DFT results

monoclinic Ag2B2Te3Se (C2) / optB88-vdW (remark: doubtful: it includes the strain energy of another functional's geometry) / E_mix (ref. AgBSe2 and AgBTe2, both I-42d): 7.365 meV/atom